formula; symmetry; system; theory; remark; result
Ca2Pt3CuGa4; P-4m2; -; r2SCAN-L; -; density of states within about 0.4 eV of the Fermi level 0.483 states/eV per atom
TaWMo2Se8; P-6m2; Bi substituting for Mo, 1 in 6; r2SCAN+rVV10; -; density of states within about 0.4 eV of the Fermi level 0.280 states/eV per atom
Sc3ZrO; Cm; -; LDA; -; density of states within about 0.4 eV of the Fermi level 1.115 states/eV per atom
6R-tantalum disulfide; R3m; Te-for-Ta substitution (site 2 of 2), 1 of 8 replaced; rVV10; -; density of states within about 0.4 eV of the Fermi level 0.453 states/eV per atom
Pd11SiIn4; Cm; close pair; r2SCAN+SOC; -; density of states within about 0.4 eV of the Fermi level 0.351 states/eV per atom
Ta3WS7Se; Cm; Br-for-S substitution (site 2 of 7), 1 of 21 replaced; rVV10; -; density of states within about 0.4 eV of the Fermi level 0.505 states/eV per atom
δ-Al3Ni2; -; Co-for-Ni substitution, 1 of 18 replaced; HSE06; -; density of states within about 0.4 eV of the Fermi level 0.220 states/eV per atom
Fe3SnC; Pm-3m; As-for-Sn substitution, 1 of 8 replaced; SCAN+rVV10; -; density of states within about 0.4 eV of the Fermi level 0.756 states/eV per atom
Sc4SiTe3; I4/mmm; -; r²SCAN; -; density of states within about 0.4 eV of the Fermi level 0.445 states/eV per atom
ZnIn2; Fm-3m; -; r2SCAN+rVV10; doubtful; density of states within about 0.4 eV of the Fermi level 0.287 states/eV per atom
Hf2TaMoSi2; Pmc2_1; -; HSE06; -; density of states within about 0.4 eV of the Fermi level 0.209 states/eV per atom
Ni4Cu; C2/m; -; LDA; -; "density of states within about 0.4 eV of the Fermi level 1.481 states/eV per atom; spin polarisation near the Fermi level -52.39 %; largest spin moment on one atom 0.564 μB"
Ta2WSnS8; P1; P substituting for S (site 4 of 8), 1 in 16; rVV10; -; density of states within about 0.4 eV of the Fermi level 0.322 states/eV per atom
Hf3NbCN2; Imm2; neutral Hf vacancy (site 2 of 3), calculated in a cell of 35 atoms; r2SCAN-L; -; density of states within about 0.4 eV of the Fermi level 0.434 states/eV per atom
Ti3VCN3; R3m; -; PBEsol; -; density of states within about 0.4 eV of the Fermi level 0.422 states/eV per atom
zirconium (Zr); Fm-3m; neutral interstitial B atom, calculated in a cell of 27 atoms; r2SCAN+SOC; -; density of states within about 0.4 eV of the Fermi level 1.291 states/eV per atom
Ba6Cu3Al2Ga19; P2; far configuration; r²SCAN; doubtful; density of states within about 0.4 eV of the Fermi level 0.333 states/eV per atom
Y5NiPb3; P6_3/mcm; neutral Pb vacancy, calculated in a cell of 36 atoms; BLYP; -; density of states within about 0.4 eV of the Fermi level 0.838 states/eV per atom
TiNb2Si6; C222; As substituting for Si (next to 4 Nb, 9 Si and 1 Ti), 1 in 24; HSE06; -; density of states within about 0.4 eV of the Fermi level 0.238 states/eV per atom
SrZn2; P63/mmc; -; r²SCAN; -; density of states within about 0.4 eV of the Fermi level 0.486 states/eV per atom
Ta3S4; P6_3/m; Se-for-S substitution (6-fold site), 1 of 16 replaced; WC; -; density of states within about 0.4 eV of the Fermi level 0.400 states/eV per atom
Zr3Zn3N; Fd-3m; Ga-for-Zn substitution (12-fold site), 1 of 12 replaced; vdW-DF-cx; -; density of states within about 0.4 eV of the Fermi level 0.648 states/eV per atom
K2TaSnO6; Fm-3m; -; mBEEF; -; density of states within about 0.4 eV of the Fermi level 0.515 states/eV per atom
Ag12CuIn3; P4/mmm; neutral Ag vacancy (site 2 of 5), 32-atom cell; HISS; -; density of states within about 0.4 eV of the Fermi level 0.265 states/eV per atom
FePdSb4; P2_1/c; -; r²SCAN; -; density of states within about 0.4 eV of the Fermi level 0.572 states/eV per atom
VMoMn4; F-43m; -; PBEsol; -; density of states within about 0.4 eV of the Fermi level 1.413 states/eV per atom
Hf5AlSn2; C2/c; Ta-for-Hf substitution (15-fold site), 1 of 20 replaced; OFR2; -; density of states within about 0.4 eV of the Fermi level 0.784 states/eV per atom
Hf3PTe3; P2_1/m; neutral interstitial Te, calculated in a cell of 28 atoms; HISS; -; density of states within about 0.4 eV of the Fermi level 0.261 states/eV per atom
Sc5Sb4Se; I4/m; -; PBEsol; -; density of states within about 0.4 eV of the Fermi level 0.306 states/eV per atom
Ag3ZnIn8; Pm-3m; -; PBEsol; -; density of states within about 0.4 eV of the Fermi level 0.389 states/eV per atom
PtSeTe; C2/m; In-for-Pt substitution (next to 6 Se), 25% In substitution; rev-vdW-DF2; -; density of states within about 0.4 eV of the Fermi level 0.349 states/eV per atom
Hf3Si2; P4/mbm; In-for-Si substitution, 1 of 12 replaced; PBEsol; -; density of states within about 0.4 eV of the Fermi level 0.656 states/eV per atom